With MS-B86bl, we obtain for PtAu2Fe4 (space group Cmmm) a DOS near E_F (about ±0.2 eV) of 0.672 states/eV per atom, a spin polarisation in the vicinity of the Fermi level of -57.46 % and a largest on-site spin moment of 2.795 Bohr magnetons.
With HSE06, we obtain for SrAg2GeS3Se (space group P2_1) a formation enthalpy of -0.83 eV per atom.
Calculations on MoPSb (space group Cmc21) (-0.8% biaxial strain in the (100) plane) with MACE-MPA-0 (machine-learned potential) yield a strain energy of 1.615 meV/atom and an average in-plane stress (σ_xx + σ_yy)/2 (tensile > 0) of -1.880 GPa.
With BEEF-vdW, we obtain for PbZnTe2 (space group P4/mmm) a formation enthalpy of 0.00 eV per atom.
Calculations on RuGe (space group P6/mmm) (on the lattice of FeGe) with PBEsol+SOC yield a net magnetization of 0.17 μ_B/atom.
With r²SCAN, we obtain for FePtO4 (space group Imm2) a net magnetization of 0.00 μ_B/atom.
With PBEsol, we obtain for CoPd2Zn (space group P4mm) (+1.5% biaxial strain in the (001) plane) a net magnetization of 0.45 μ_B/atom.
With PET-OMAD-S (machine-learned potential), we obtain for Hf2MgC (space group Cmcm) a lowest optical-branch frequency at the BZ center (negative for an imaginary mode) of -61.23 cm⁻¹.
Calculations on MoSiC2 (space group P-4m2) (at 5 GPa) with TPSS yield an atomic volume of 11.5 Å³/atom.
With PBEsol, we obtain for WFe6Ir (space group P4/mmm) a DOS near E_F (about ±0.2 eV) of 0.973 states/eV per atom, a spin polarisation in the vicinity of the Fermi level of -10.78 %, a largest on-site spin moment of 2.575 Bohr magnetons and a μ_orb of the most magnetic element of 0.069 Bohr magnetons.
Calculations on PtSbSe (space group P3m1) with r²SCAN (remark: without LO-TO splitting) yield an ω_max(Γ) of 179 cm⁻¹.
Calculations on Ti2NiZn5 (space group I4/mmm) (-1% biaxial strain in the (110) plane) with r²SCAN+rVV10 yield a DOS near E_F (about ±0.2 eV) of 0.653 states/eV per atom, a strain energy of 1.049 meV/atom and an average in-plane stress (σ_xx + σ_yy)/2 (tensile > 0) of -1.206 GPa.